DFT results

Within r2SCAN meta-GGA, CaScSn6 (P4/mmm) is found to have a volume-normalized absorption cross section of a small nanosphere in water (400–700 nm) of 9.9 μm²/μm³ and a volume-normalized absorption cross section of a small nanosphere in water (700–1350 nm) of 2.2 μm²/μm³.

SrZn2Al3 (P6/mmm) was studied in r2SCAN meta-GGA, where its volume-normalized absorption cross section of a small nanosphere in water (400–700 nm) equals 11 μm²/μm³ and its volume-normalized absorption cross section of a small nanosphere in water (700–1350 nm) equals 4.5 μm²/μm³.

lanthanum tin selenide (La2SnSe5) (Pbam) was studied in r²SCAN+rVV10, where its volume-normalized absorption cross section of a small nanosphere in water (400–700 nm) equals 6.8 μm²/μm³ and its volume-normalized absorption cross section of a small nanosphere in water (700–1350 nm) equals 3.3 μm²/μm³.

magnesium palladium zinc silicide (Mg2Pd5ZnSi2) (P4/mbm) was studied in r2SCAN meta-GGA, where its volume-normalized absorption cross section of a small nanosphere in water (400–700 nm) equals 26 μm²/μm³ and its volume-normalized absorption cross section of a small nanosphere in water (700–1350 nm) equals 4.6 μm²/μm³.

Within r2SCAN meta-GGA, MgAg6Zn5 intermetallic (Immm) is found to have a volume-normalized absorption cross section of a small nanosphere in water (400–700 nm) of 21 μm²/μm³ and a volume-normalized absorption cross section of a small nanosphere in water (700–1350 nm) of 0.66 μm²/μm³.

Within r2SCAN meta-GGA, Ga4As3N (P-43m) is found to have a volume-normalized absorption cross section of a small nanosphere in water (400–700 nm) of 3.3 μm²/μm³ and a volume-normalized absorption cross section of a small nanosphere in water (700–1350 nm) of 2.1 μm²/μm³.

Within r2SCAN meta-GGA, La2Pt4In3 intermetallic (Cmce) is found to have a volume-normalized absorption cross section of a small nanosphere in water (400–700 nm) of 18 μm²/μm³ and a volume-normalized absorption cross section of a small nanosphere in water (700–1350 nm) of 5.6 μm²/μm³.

Within r2SCAN meta-GGA, Lu3NiRh2 intermetallic (P4/mmm) is found to have a volume-normalized absorption cross section of a small nanosphere in water (400–700 nm) of 26 μm²/μm³ and a volume-normalized absorption cross section of a small nanosphere in water (700–1350 nm) of 6.2 μm²/μm³.

Y2CuAu3Al4 intermetallic (P-4m2) was studied in r2SCAN meta-GGA, where its volume-normalized absorption cross section of a small nanosphere in water (400–700 nm) equals 25 μm²/μm³ and its volume-normalized absorption cross section of a small nanosphere in water (700–1350 nm) equals 5.5 μm²/μm³.

Within r2SCAN meta-GGA, Hf3TiAl8 (R3m) is found to have a volume-normalized absorption cross section of a small nanosphere in water (400–700 nm) of 11 μm²/μm³ and a volume-normalized absorption cross section of a small nanosphere in water (700–1350 nm) of 3.4 μm²/μm³.

yttrium nickel zinc silicide (Y2Ni4ZnSi3) (P-4m2) was studied in r2SCAN meta-GGA, where its volume-normalized absorption cross section of a small nanosphere in water (400–700 nm) equals 23 μm²/μm³ and its volume-normalized absorption cross section of a small nanosphere in water (700–1350 nm) equals 7.1 μm²/μm³.

PdAu intermetallic (Pmma) was studied in r2SCAN meta-GGA, where its volume-normalized absorption cross section of a small nanosphere in water (400–700 nm) equals 19 μm²/μm³ and its volume-normalized absorption cross section of a small nanosphere in water (700–1350 nm) equals 5.2 μm²/μm³.

Within r2SCAN meta-GGA, ScRhGa2 intermetallic (Cmcm) is found to have a volume-normalized absorption cross section of a small nanosphere in water (400–700 nm) of 18 μm²/μm³ and a volume-normalized absorption cross section of a small nanosphere in water (700–1350 nm) of 6.2 μm²/μm³.

Within r2SCAN meta-GGA, zirconium zinc silicide (Zr2ZnSi2) (C2/m) is found to have a volume-normalized absorption cross section of a small nanosphere in water (400–700 nm) of 12 μm²/μm³ and a volume-normalized absorption cross section of a small nanosphere in water (700–1350 nm) of 4.9 μm²/μm³.

HfAu8 intermetallic (I4/mmm) was studied in r2SCAN meta-GGA, where its volume-normalized absorption cross section of a small nanosphere in water (400–700 nm) equals 19 μm²/μm³ and its volume-normalized absorption cross section of a small nanosphere in water (700–1350 nm) equals 4.6 μm²/μm³.

yttrium iridium boride (YIr2B2) (Fddd) was studied in r2SCAN meta-GGA, where its volume-normalized absorption cross section of a small nanosphere in water (400–700 nm) equals 12 μm²/μm³ and its volume-normalized absorption cross section of a small nanosphere in water (700–1350 nm) equals 11 μm²/μm³.